With DFT (PBEsol), we obtain for Ta_4/WC(0001)-W (clean surface, W-terminated) (before reaction with the surface) (remark: the same calculation in r2SCAN+rVV10 missed its lab check) an energy of the heaped or upright form less the flat-lying form of 1.10 eV.
With rev-vdW-DF2, we obtain for W6 cluster adsorbed on clean MgO(100) (before reaction with the surface) (remark: the same calculation in r2SCAN+rVV10 missed its lab check; the flat form isn't level) an energy of the heaped or upright form less the flat-lying form of -2.38 eV.
Calculations on a 3-atom W cluster on α-cristobalite SiO2(101) with 4.9 Cl per nm² (unreacted with the surface) with r²SCAN+rVV10 (remark: this method missed its lab check; rests on an intact structure that is metastable against reacting with the surface) yield an energy of the heaped or upright form less the flat-lying form of -0.13 eV.
Calculations on 5-atom Cu cluster on clean Si(100), p(2×2) asymmetric-dimer reconstruction (before reaction with the surface) with r²SCAN+rVV10 (remark: this method missed its lab check; an atom lies within the surface; rests on an intact structure that is metastable against reacting with the surface) yield an energy of the heaped or upright form less the flat-lying form of 0.29 eV.
Calculations on a 4-atom Rh cluster on Mo(110) (unreacted with the surface) with DFT (PBEsol) (remark: the same calculation in r2SCAN+rVV10 missed its lab check) yield an energy of the heaped or upright form less the flat-lying form of 2.82 eV.
Calculations on a cluster of 2 copper atoms on the (0001) face of α-Al2O3 fluorinated with 15.3 bridging fluorine atoms per square nanometer (before reaction with the surface) with DFT (PBEsol) (remark: the same calculation in r2SCAN+rVV10 missed its lab check) yield an energy of the heaped or upright form less the flat-lying form of -0.11 eV.
Calculations on a cluster of 4 Ni atoms on a WSe2 monolayer (before reaction with the surface) with r²SCAN+rVV10 (remark: this method missed its lab check; rests on an intact structure that is metastable against reacting with the surface; the flat form isn't level) yield an energy of the heaped or upright form less the flat-lying form of -0.65 eV.
With rev-vdW-DF2, we obtain for 2-atom Cu cluster on clean Ge(100), p(2×2) asymmetric-dimer reconstruction (before reaction with the surface) (remark: the same calculation in r2SCAN+rVV10 missed its lab check; an atom lies within the surface) an energy of the heaped or upright form less the flat-lying form of 0.39 eV.